Calculated properties

Rb2NaAcCl6 (Fm-3m) | r2SCAN+rVV10 | magnetic moment 0.00 μB/atom
ordered ZrSe2.5S0.5 (Pm) | r2SCAN+rVV10 | magnetic moment 0.00 μB/atom
low quartz (silicon dioxide) | PBE | magnetic moment 0.00 μB/atom
Ag6V2F9 (P1) | r2SCAN+U | magnetic moment 0.23 μB/atom
Te2S3 (Pnma) | r2SCAN+rVV10 | magnetic moment 0.00 μB/atom
Be3NbN3 (P-6m2) | r2SCAN | magnetic moment 0.00 μB/atom
TiMn4ZnGa2 (I41/amd) | r2SCAN | magnetic moment 1.46 μB/atom
MnZr2Cl6 (P3m1) | r2SCAN+U | magnetic moment 0.00 μB/atom
Ti2MnCo (Fm-3m) | r2SCAN | magnetic moment 0.00 μB/atom
PbMgO3 (R3c) | HSE06 | magnetic moment 0.00 μB/atom
Y2ScP3 (P-3m1) | PBE | magnetic moment 0.00 μB/atom
caesium sulphide (Fm-3m) | r2SCAN+rVV10 | magnetic moment 0.00 μB/atom
KFe2(PO4)2 (P21/c) | r2SCAN+U (remark: the magnetic order is undecided) | magnetic moment 0.00 μB/atom
La2ZnSb4 (P-4m2) | r2SCAN | magnetic moment 0.00 μB/atom
NiHfTa2O8 (Cmm2) | PBE | magnetic moment 0.00 μB/atom
CrZr(BO3)2 (P-1) | r2SCAN+U | magnetic moment 0.00 μB/atom
normal spinel magnesium aluminum oxide | PBE | magnetic moment 0.00 μB/atom
CdFeMo2O8 (P2) | r2SCAN | magnetic moment 0.00 μB/atom
Li3Cu2Cr5Se10 (R3m) | r2SCAN+rVV10 (remark: the magnetic order is undecided) | magnetic moment 0.75 μB/atom
Ti3W2N6 (I-4m2) | r2SCAN | magnetic moment 0.00 μB/atom
W8AlGe (P4mm) | PBE | magnetic moment 0.00 μB/atom
Be2NF (R-3m) | r2SCAN | magnetic moment 0.00 μB/atom
Ra2P2S6 (P21/c) | r2SCAN+rVV10 | magnetic moment 0.00 μB/atom
titanium diphosphide (Pnma) | r2SCAN | magnetic moment 0.00 μB/atom